DFT results

1. TiPTe [Immm], on the lattice of TiPSe: HSE06 hybrid DFT (remark: without LO-TO splitting) ω_max(Γ) 463 cm^-1
2. CdHgZnTe3 [P3m1]: TASK calculated minimum direct band gap 0.991 eV
3. NiCu3Ag2 [P-3m1], +2% uniaxial strain along [0001], other dimensions held: OFR2 density of states within about 0.2 eV of the Fermi energy 0.469 states/eV per atom, strain-induced change in total energy 3.611 meV/atom, uniaxial tensile stress (negative in compression) 4.288 GPa
4. hexagonal GeSiC2 [P-6m2], at 4.5 GPa: rev-vdW-DF2 lowest optical phonon frequency at Γ (imaginary shown as negative) 59.50 cm^-1, isotropic average of the lattice thermal conductivity tensor at 300 K 29.89 W m⁻¹ K⁻¹, lattice contribution to the thermal conductivity normal to the c axis at 300 K 43.15 W m⁻¹ K⁻¹, lattice thermal conductivity in the c direction at 300 K 3.373 W m⁻¹ K⁻¹, mean κ_lat of the monoisotopic crystal at T = 300 K 31.06 W m⁻¹ K⁻¹